DFT results

When the (10-1) B2O6SrV surface (space group P-1, triclinic) (terminated by O over a half layer of Sr and B, from the bulk band edges) is calculated with r2SCAN+U, the electron affinity χ is 4.4 eV.